Task: estimate the GGA-PBEsol result for TiSc2Sr3O9 (No. 164).
Answer: E_form -3.0 eV atom⁻¹

Task: estimate the HSE06 result for FeHf2Ge (No. 63) (remark: doubtful: it includes the strain energy of another functional's geometry).
Answer: E_form -0.4 eV atom⁻¹

Q: What does HSE06 give for AlHgCsCl6 (No. 149)?
A: The E_form is -1.4 eV atom⁻¹.

Task: estimate the GGA-PBEsol result for HoAgRb2F6 (No. 87).
Answer: E_form -2.9 eV atom⁻¹

Q: What does r²SCAN give for Ti2Mg5 (R-3m)?
A: The E_form is 0.1 eV atom⁻¹.

Task: estimate the GGA-PBEsol result for Ag3ClI2 (No. 44).
Answer: E_form -0.4 eV atom⁻¹

Q: What does r²SCAN give for CsTlPdSe2 (Imm2)?
A: The E_form is -0.7 eV atom⁻¹.

Q: What does r2SCAN+D3(BJ)-ATM give for C6H2B2Cl2Se4 (No. 2)?
A: The E_form is -0.1 eV atom⁻¹.

Task: estimate the WC result for ZrPo (No. 194).
Answer: E_form -0.2 eV atom⁻¹

Q: What does MACE-MPA-0 (machine-learned potential) give for FeAgCu2 (I-4m2)?
A: The E_form is 0.3 eV atom⁻¹.

Q: What does LDA give for PdMoTi2 (No. 123)?
A: The E_form is -0.5 eV atom⁻¹.

Q: What does BEEF-vdW give for CuLa3 (No. 62) (remark: doubtful: it includes the strain energy of another functional's geometry)?
A: The E_form is -0.1 eV atom⁻¹.

Task: estimate the vdW-DF-cx result for Mn2Au5Sb (No. 139) (remark: doubtful: it includes the strain energy of another functional's geometry).
Answer: E_form 0.1 eV atom⁻¹

Q: What does r²SCAN give for Zn2CuBa (No. 160)?
A: The E_form is -0.2 eV atom⁻¹.

Q: What does SG4 give for Mg3Cd2BeSe6 (P3m1)?
A: The E_form is -0.8 eV atom⁻¹.

Task: estimate the optB88-vdW result for WZrS4 (Cmm2).
Answer: E_form -1.3 eV atom⁻¹

Task: estimate the HSE06 result for VMoB3 (C2/m) (remark: doubtful: it includes the strain energy of another functional's geometry).
Answer: E_form -0.7 eV atom⁻¹

Q: What does rVV10 give for CrIBr2 (No. 5) (magnetic ordering: ferromagnetic)?
A: The E_form is -1.0 eV atom⁻¹.
Measurements on CrIBr2 (phase not stated) find a formation enthalpy of -79 kcal/mol, or -0.856 eV/atom (298 K).

Task: estimate the HSE06 result for Os6BSi2 (No. 189).
Answer: E_form 0.0 eV atom⁻¹

Q: What does GGA-PBEsol give for AuSn (P4/mmm)?
A: The E_form is -0.1 eV atom⁻¹.
Experiment gives AuSn (Δ, P63/mmc) a formation enthalpy of -0.1578 eV/atom (273 K).

Q: What does HSE06 give for In2Zn3Se6 (No. 146)?
A: The E_form is -0.8 eV atom⁻¹.

Q: What does GGA-PBEsol give for AlCu2BS4 (No. 39)?
A: The E_form is -0.6 eV atom⁻¹.

Task: estimate the GGA-PBEsol result for RhAuRb2F6 (No. 225).
Answer: E_form -1.8 eV atom⁻¹

Task: estimate the RPA@r2SCAN result for GaSH (No. 1) (remark: doubtful: it includes the strain energy of another functional's geometry).
Answer: E_form -0.6 eV atom⁻¹

Task: estimate the LDA result for Zr7HfC4P (No. 160).
Answer: E_form -0.8 eV atom⁻¹

Task: estimate the r²SCAN result for Mg2HgCd2S4Se (No. 5) (ordered, space group C2, 61% unlike pairs).
Answer: E_form -0.9 eV atom⁻¹

Q: What does r²SCAN give for PbCd3S2Te2 (No. 6)?
A: The E_form is -0.5 eV atom⁻¹.

Q: What does HSE06 give for V2CSn (Ama2) (remark: doubtful: it includes the strain energy of another functional's geometry)?
A: The E_form is 0.6 eV atom⁻¹.

Q: What does r2SCAN+rVV10 give for Pt2SnTiS8 (No. 10)?
A: The E_form is -0.8 eV atom⁻¹.

Q: What does MACE-MPA-0+D3(BJ) (machine-learned potential) give for YSbCu2Te4 (No. 10)?
A: The E_form is -0.4 eV atom⁻¹.

Task: estimate the r2SCAN+D4 result for Hg2SiSe4 (No. 121).
Answer: E_form -0.4 eV atom⁻¹

Task: estimate the r2SCAN+D3(BJ) result for HgCaSr4 (No. 123).
Answer: E_form -0.2 eV atom⁻¹